Crystal & Space group & Method & Shear modulus [GPa] & Young's modulus [GPa] \\
\hline
NbPd$_{2}$ & I4/mmm, #139 & r2SCAN & 50 & 138 \\